Computed values

DFT (r2SCAN) gives the (101) surface of Na7Be8MnSiO4(AsO4)7 (I-4) a surface energy of 0.74 J/m².

r²SCAN+rVV10 predicts that the (101) surface of D022 VAl3 (I4/mmm) has a surface energy of 2.21 J/m².

hybrid DFT (HSE06) predicts that Na2BaMg(PO4)2 (P-3) has a computed least direct gap of 7.37 eV.

DFT (r2SCAN) predicts that HfGe(111) surface (Cmcm) has an adsorption energy of whole NH3 in r2SCAN of -1.09 eV.

r²SCAN+rVV10 gives Cs4Mg3Cd3Te8(103) surface (I222) a surface energy of 0.41 J/m².

r²SCAN+rVV10 predicts that Rb2AgPbBiTe4 (P3m1) has a shear modulus of 17 GPa and a Young's modulus of 42 GPa.

DFT (r2SCAN) gives Cs2Y6Ge5Se7 (P1) a formation energy of -1.41 eV per atom.

hybrid DFT (HSE06) predicts that strontium orthosilicate (Pnma) has a computed least direct gap of 5.30 eV, a computed band gap with spin-orbit coupling of 5.21 eV, a density of 3.95 g/cm³ and an energy above competing phases of 25 meV/atom. In experiments on it, the density is 4.5 g/cm³ (orthorhombic, 298 K).

DFT (r2SCAN) predicts that Bi6RuO12 (P-1) has a shear modulus of 25 GPa and a Young's modulus of 69 GPa.

r²SCAN+rVV10 gives n = 2 Ruddlesden–Popper phase SrPr2Al2O7 an electrons' distance to the next band at their edge of 1.85 eV, a holes' least distance to the next band, among the states near their edge of 0.00 eV, a hole mass in the lightest direction of 0.95 mₑ, a distance from the holes' edge to the other spin's of 0.00 eV and a holes' distance to the next band at their edge of 0.02 eV.

DFT (r2SCAN) gives Nb7Ir2B10 (Cmmm) a computed band gap of 0.00 eV.

DFT (r2SCAN) gives rock-salt scandium monoselenide a mean surface energy of the equilibrium shape of 0.44 J/m², a share of the equilibrium shape on its main form of face of 100 %, a flatness of the equilibrium shape of 1, an elongation of the equilibrium shape of 1 and a formation energy of a 5 nm particle of -1.718 eV per atom.

r²SCAN+rVV10 predicts that SnGe5 (P-1) has a volume of 24.4 Å³ per atom.

DFT (r2SCAN) predicts that Gd2S3 (Pnma) has a shear modulus of 40 GPa and a Young's modulus of 103 GPa.

DFT (r2SCAN) predicts that NiPd5 (Cmmm) has a density of 11.34 g/cm³, an energy above competing phases of 12 meV/atom, a cohesive energy of 4.20 eV/atom and a states at Fermi level of 0.86 per eV per atom.

r²SCAN+rVV10 predicts that ordered Mg0.8Zn0.2S (P2/m) has a formation energy of -1.50 eV per atom.